DFT results

r²SCAN+rVV10 gives the reaction Sn-O + H2O → Sn-OH + H-O of one molecule with one Sn-O bond in vitreous ZnSnO₃ (at one 2.15 Å bond picked for a low transition state, with the attacked Sn bonded to 6 O, and the leaving O to 2 Sn and 1 Zn at angles of 102° and 103° to the bond, with the molecule beside it, before it reacts) (remark: a learned potential made the glass; other bonds change too) a net Bader charge of the tin atom under attack of 2.56 e, a Bader effective charge of the departing O atom of -1.28 e, a partial charge (Bader) on the molecule's O of -1.35 e and a transferred-H Bader charge of 0.67 e.